formula & symmetry & system & functional & remark & highest zone-center phonon [cm⁻¹] \\
\hline
As$_2$Bi$_4$Se$_3$ & P-3m1, #164 & uniaxially strained by -2% along [1-100] & rVV10 & without LO-TO splitting & 166 \\
Ga$_3$InP$_2$Sb$_2$ & P3m1, #156 & - & hybrid DFT (HSE06) & without LO-TO splitting & 355 \\
3R-indium zinc sulfide & - & (0001) plane strained biaxially by +1% & rVV10 & without LO-TO splitting & 337 \\
BGaInSb$_3$ & Cc, #9 & - & PET-MAD-S 1.6 (machine-learned potential) & without LO-TO splitting & 524 \\
AuNiO$_2$ & P6$_3$/mmc, #194 & - & MACE-MPA-0 (machine-learned potential) & without LO-TO splitting & 501 \\
anhydrous beryllium sulfate & I-4, #82 & - & DFT-PBEsol & without LO-TO splitting & 1114 \\
Ga$_2$In$_2$STe$_3$ & P3m1, #156 & (0001) plane strained biaxially by -3% & rVV10 & without LO-TO splitting & 273 \\
BeCdS$_4$Zn$_2$ & P3m1, #156 & - & DFT-PBEsol & without LO-TO splitting & 584 \\
Zn5NiO6 & C2/m & +4.5% shear strain between [100] and [010] & hybrid DFT (HSE06) & without LO-TO splitting & 544 \\
Ag3BiS4 & I-42m & - & SevenNet-0 (machine-learned potential) & doubtful: it relaxed to a cell whose proportions differ from the given one's by over 8%; without LO-TO splitting & 231 \\
F$_2$LaS$_2$Sb & Pmn2$_1$, #31 & +2.25% (001) biaxial strain, out-of-plane dimension fixed & DFT-PBEsol & without LO-TO splitting & 367 \\
B$_2$PSb & R3m, #160 & - & MACE-MPA-0+D3(BJ) (machine-learned potential) & without LO-TO splitting & 590 \\
trimagnesium dinitride & P6$_3$/mmc, #194 & (0001) plane strained biaxially by -1.5% & DFT (LDA) & without LO-TO splitting & 702 \\
Pd$_7$Ti & Fm-3m, #225 & (001) plane strained biaxially by +1.5% & DFT-PBEsol & without LO-TO splitting & 238 \\
chalcopyrite copper aluminium ditelluride & - & (001) plane strained biaxially by -0.8% & hybrid DFT (HSE06) & without LO-TO splitting & 329 \\
AlZn$_3$ & R-3m, #166 & (0001) plane strained biaxially by +1.5% & PET-OMat-S (machine-learned potential) & without LO-TO splitting & 259 \\